Q: What does PBE0-D3(BJ)//ωB97X-D3(BJ) give for the gas-phase oxidative addition Ru(Me-amd)2(CO) + SiH4 → RuH(Me-amd)2(SiH3)(CO) (Me-amd: N,N'-dimethylacetamidinate) (remark: the same calculation in ωB97M-V missed its lab check on transition metals' reaction enthalpies; a species has a lower, rearranged form; the bond is only partly broken in the product)?
A: The heat of reaction ΔH at 298 K is -107.4 kJ mol⁻¹.